First-principles data

Formula & System & Method & Remark & Result \\
\hline
amorphous InGaZnO4 (cooled at 3 K/ps) & nearest metal to an H on metal at an O vacancy holding one H (charge -1; with two electrons trapped on metals) & r2SCAN & such values missed their lab check; a learned potential made the glass; some sites may ionize in a larger cell; some sites include a lasting rearrangement of the glass; most sites are probably less stable than at charge +1 & absolute ⁶⁷Zn C_Q (mean of 14 sites where that metal is Zn) 21.8 MHz; minimum magnitude of the ⁶⁷Zn quadrupolar coupling constant C_Q over 14 sites where that atom is Zn 14.1 MHz; unsigned ⁶⁷Zn QCC (C_Q), max. over 14 Zn sites 37.6 MHz; variability (1 SD) in the magnitude of the ⁶⁷Zn QCC (C_Q) across 14 Zn-occupied sites 7.6 MHz; magnitude of the ⁶⁷Zn quadrupole coupling constant C_Q (e²qQ/h), mean of 11 sites bonded to 3 O and 1 H 21.6 MHz; magnitude of the ⁶⁷Zn quadrupole coupling constant C_Q (e²qQ/h), mean of 3 sites bonded to 4 O and 1 H 22.6 MHz \\
amorphous Ga-Zn-O with Ga:Zn = 1:2 & nearest metal to an H on metal at an O vacancy holding one H (charge +1) & HSE06 on r2SCAN geometries & such values missed their lab check; a learned potential made the glass; some sites include a lasting rearrangement of the glass & absolute ⁶⁷Zn C_Q (mean of 5 sites where that metal is Zn) 18.0 MHz; minimum magnitude of the ⁶⁷Zn quadrupolar coupling constant C_Q over 5 sites where that atom is Zn 13.6 MHz; unsigned ⁶⁷Zn QCC (C_Q), max. over 5 Zn sites 20.5 MHz; variability (1 SD) in the magnitude of the ⁶⁷Zn QCC (C_Q) across 5 Zn-occupied sites 3.1 MHz; average magnitude of C_Q(⁷¹Ga) over 16 such Ga sites 17.7 MHz; ⁷¹Ga QCC magnitude (C_Q), min. of 16 sites where the metal is Ga 9.2 MHz \\
amorphous In-Zn-O with In:Zn = 2:1 & nearest metal to an H on metal at an O vacancy holding one H (charge +1) & HSE06 on r2SCAN geometries & such values missed their lab check; a learned potential made the glass; some sites include a lasting rearrangement of the glass & absolute ⁶⁷Zn C_Q (mean of 7 sites where that metal is Zn) 25.4 MHz; minimum magnitude of the ⁶⁷Zn quadrupolar coupling constant C_Q over 7 sites where that atom is Zn 16.1 MHz; unsigned ⁶⁷Zn QCC (C_Q), max. over 7 Zn sites 35.5 MHz; variability (1 SD) in the magnitude of the ⁶⁷Zn QCC (C_Q) across 7 Zn-occupied sites 7.6 MHz \\
amorphous Ga-Zn-O with Ga:Zn = 1:5 & metal with a share of the trapped electrons at an O vacancy (charge 0) & r2SCAN & such values missed their lab check; a learned potential made the glass; some sites include a lasting rearrangement of the glass & absolute ⁶⁷Zn C_Q (mean of 34 sites where that metal is Zn) 22.8 MHz; minimum magnitude of the ⁶⁷Zn quadrupolar coupling constant C_Q over 34 sites where that atom is Zn 9.1 MHz; unsigned ⁶⁷Zn QCC (C_Q), max. over 34 Zn sites 56.9 MHz; variability (1 SD) in the magnitude of the ⁶⁷Zn QCC (C_Q) across 34 Zn-occupied sites 11.6 MHz; mean ⁶⁷Zn abs(C_Q), 6 sites bonded to 2 O 40.6 MHz; mean ⁶⁷Zn abs(C_Q), 28 sites bonded to 3 O 19.0 MHz \\